Simulation summary

[PBEsol on r²SCAN+rVV10 geometries] T-phase (P42/nmc) HfO2 (101) film with 6 layers of metal ions and vacuum on both sides, indexed on a 3.6 × 3.6 × 5.2 Å cell, bare, doped with 2 N for O and 1 O vacancy per 45 Å² cell, dopants in the outermost cation layer (remark: not checked against measurements; the doped film is only metastable): dopant solution energy referenced to NH3 (taken up) and H2O (released) = 2.385 eV per N, Δ(E_vac,near − E_vac,far) on doping (faces near to and far from the dopants) = 0.26 eV